Task: estimate the MS-PBEl result for IrSi3Y (I4mm, tetragonal).
Answer: density of states N(E) averaged over approximately E_F ± 0.2 eV 0.273 states/eV per atom

Q: What does HSE06 give for a Zn substitutional on Cu (ZnCu) in Al3Cu2PdZr3 (P-62m, hexagonal) (1 out of 12)?
A: The substitutional energy is -0.29 eV.

Task: estimate the PET-OMat-S (machine-learned potential) result for a neutral Cu vacancy in NiAgCu2 (I4/mmm) (32-atom cell, from the pure elements).
Answer: defect formation enthalpy ΔH_f 0.99 eV

Task: estimate the optPBE-vdW result for a neutral interstitial H atom (H_i) in AlC3Hf4 (P63/mmc, hexagonal) (supercell size: 48 atoms).
Answer: density of states N(E) averaged over approximately E_F ± 0.4 eV 0.206 states/eV per atom